Task: estimate the DFT-PBE result for BaSrTi2O6 (space group Fm-3m) (+0.5% uniaxial strain along [110]).
Answer: strain energy 0.246 meV/atom and uniaxial stress σ (positive in tension) 1.353 GPa

Task: estimate the MACE-MPA-0 (machine-learned potential) result for NiAgCu2 (space group R3m) ([0001] axis strained uniaxially by +2%).
Answer: strain energy 2.684 meV/atom and uniaxial stress σ (positive in tension) 3.180 GPa

Q: What does PET-OMAD-S+D3(BJ) (machine-learned potential) give for LaGaSc2O6 (space group R3) (-3.6% biaxial strain parallel to (10-10), zero out-of-plane strain)?
A: The strain energy is 34.52 meV/atom and the avg. in-plane stress (+ = tension) is -13.62 GPa.

Task: estimate the PET-MAD-S 1.6+D3(BJ) (machine-learned potential) result for Ba2TiSnO6 (space group P4/mmm) (-2.25% biaxial strain parallel to (110), zero out-of-plane strain).
Answer: strain energy 18.47 meV/atom and avg. in-plane stress (+ = tension) -10.42 GPa

Task: estimate the PET-OMat-S (machine-learned potential) result for Mg3Cu3As4 (space group P-43m) (+3% biaxial strain in the (001) plane, other dimensions held).
Answer: strain energy 14.61 meV/atom and avg. in-plane stress (+ = tension) 3.608 GPa

Task: estimate the MEAM (force field) result for Ni3Al4 (space group C2/m) (+2% axial strain along [010] at fixed cross-section) (remark: doubtful: it relaxed to a cell whose proportions differ from the given one's by over 8%).
Answer: strain energy 2.828 meV/atom and uniaxial stress σ (positive in tension) 3.206 GPa

Q: What does LAK give for ordered Cd0.5Hg0.5S0.5Se0.5 (space group R3m) (+2.4% axial strain along [0001] at fixed cross-section)?
A: The strain energy is 4.170 meV/atom and the uniaxial stress σ (positive in tension) is 2.023 GPa.

Q: What does vdW-DF-C09 give for ordered Mg0.75Cd0.125Zn0.125O (space group P2/m) (+0.5% biaxial strain parallel to (010))?
A: The strain energy is 0.536 meV/atom and the avg. in-plane stress (+ = tension) is 1.707 GPa.

Task: estimate the PBE+D3(BJ) result for ordered GaTe0.5Se0.5 (space group P63mc) (+3% biaxial strain parallel to (0001)).
Answer: strain energy 12.48 meV/atom and avg. in-plane stress (+ = tension) 2.425 GPa

Task: estimate the MACE-MPA-0 (machine-learned potential) result for PbHfO3 (space group Amm2) (+1.2% biaxial strain parallel to (100)).
Answer: strain energy 3.390 meV/atom and avg. in-plane stress (+ = tension) 2.978 GPa

Task: estimate the rigid-ion Morse (force field) result for SrTiO3 (space group R3m) (+1.5% biaxial strain parallel to (11-20)) (remark: doubtful).
Answer: strain energy 5.797 meV/atom and avg. in-plane stress (+ = tension) 5.010 GPa

Task: estimate the MACE-MPA-0 (machine-learned potential) result for MgSnAs2 (space group R3m) (+3% axial strain along [0001] at fixed cross-section).
Answer: strain energy 4.256 meV/atom and uniaxial stress σ (positive in tension) 1.545 GPa